BiInO4 (P2_1/c) | r²SCAN | κ_L along the highest-κ direction at 300 K (r2SCAN, BTE) 16.88 W/mK
β-YPS | r²SCAN | κ_L along the highest-κ direction at 300 K (r2SCAN, BTE) 10.12 W/mK
ordered WTe0.5S1.5 (P3m1) | r²SCAN+rVV10 | κ_L along the highest-κ direction at 300 K (r2SCAN, BTE) 90.35 W/mK
CaCd3O4 (Cmmm) | r²SCAN | κ_L along the highest-κ direction at 300 K (r2SCAN, BTE) 10.01 W/mK
Ca3SnSe4 (P4/mmm) | r²SCAN | κ_L along the highest-κ direction at 300 K (r2SCAN, BTE) 3.78 W/mK
CaCu2SiTeSe3 (Cm) | r²SCAN | κ_L along the highest-κ direction at 300 K (r2SCAN, BTE) 1.39 W/mK
chalcopyrite AgAlS2 (I-42d), temperature: 300 | r²SCAN | κ_L along the highest-κ direction at 300 K (r2SCAN, BTE) 1.15 W/mK | Tr(κ_L)/3 of the isotopically pure material at 300 K (BTE, r2SCAN functional) 1.13 W/mK | r2SCAN BTE 4ph share of heat-carrying phonon scattering at T = 300 K 31.6 % | phonon mean-free-path at a normalised accumulated thermal conductivity of 0.5 at 300 K (Peierls–Boltzmann equation, r²SCAN) 5.4 nm | κ_ph,a (300 K, r2SCAN BTE) 1.15 W/mK | lattice thermal conductivity along the b axis at 300 K (BTE, r2SCAN) 1.15 W/mK
Y2MnFeO6 (P2_1/c), temperature: 300 | r²SCAN (remark: without scattering by spins) | κ_L along the highest-κ direction at 300 K (r2SCAN, BTE) 5.64 W/mK | Tr(κ_L)/3 of the isotopically pure material at 300 K (BTE, r2SCAN functional) 5.39 W/mK | κ_ph,a (300 K, r2SCAN BTE) 5.63 W/mK | lattice thermal conductivity along the b axis at 300 K (BTE, r2SCAN) 5.59 W/mK | c-axis κ_lat at 300 K from first-principles Boltzmann transport (r²SCAN) 4.93 W/mK
Zn2GaO2N (Cmc2_1), temperature: 300, grain: 20 | r²SCAN | κ_L along the highest-κ direction at 300 K (r2SCAN, BTE) 41.19 W/mK | Tr(κ_L)/3 of the isotopically pure material at 300 K (BTE, r2SCAN functional) 38.12 W/mK | r2SCAN BTE 4ph share of heat-carrying phonon scattering at T = 300 K 8.5 % | phonon mean-free-path at a normalised accumulated thermal conductivity of 0.5 at 300 K (Peierls–Boltzmann equation, r²SCAN) 162.1 nm | κ_ph,a (300 K, r2SCAN BTE) 41.19 W/mK | lattice thermal conductivity along the b axis at 300 K (BTE, r2SCAN) 25.82 W/mK
Ti3SiO8 (P-43m) | r²SCAN | κ_L along the highest-κ direction at 300 K (r2SCAN, BTE) 3.69 W/mK
Ag2MgSiTe4 (I-4) | r²SCAN+rVV10 | κ_L along the highest-κ direction at 300 K (r2SCAN, BTE) 0.93 W/mK
Ga2Te5 (I4/m) | r²SCAN+rVV10 | κ_L along the highest-κ direction at 300 K (r2SCAN, BTE) 4.28 W/mK
ordered Mg0.25Cd0.75S (P-43m) | r²SCAN+rVV10 | κ_L along the highest-κ direction at 300 K (r2SCAN, BTE) 7.79 W/mK
TlHoTe4 (P4/nbm) | r²SCAN | κ_L along the highest-κ direction at 300 K (r2SCAN, BTE) 0.77 W/mK | r2SCAN isotope effect P = (κ_pure − κ_nat)/κ_nat on the lattice thermal conductivity at 300 K 0.61 %
SrZn3O4 (Cm) | r²SCAN | κ_L along the highest-κ direction at 300 K (r2SCAN, BTE) 5.17 W/mK
BeIn2O4 (Pnma) | r²SCAN | κ_L along the highest-κ direction at 300 K (r2SCAN, BTE) 15.82 W/mK